First-principles data

Crystal; Symmetry; System; Method; Remark; Substitution energy [eV]
ordered Hf₀.₅Ti₀.₅As₀.₅P₀.₅; P3̄m1, trigonal; Ge on the As site, substituted fraction x = 1/8; mBEEF; doubtful: it includes the strain energy of another functional's geometry; 1.11
CdO; P3m1, trigonal; In on the Cd site (site 2 of 6), substituted fraction x = 1/24; LDA; doubtful: it includes the strain energy of another functional's geometry; -1.44
Ba2WO3F4; Cc; H substituting for F (site 3 of 4), 1 in 16; HSE; -; 5.20
CuBS2; I-42d; Ga substituting for B, 1 in 10; LDA; doubtful: it includes the strain energy of another functional's geometry; -0.26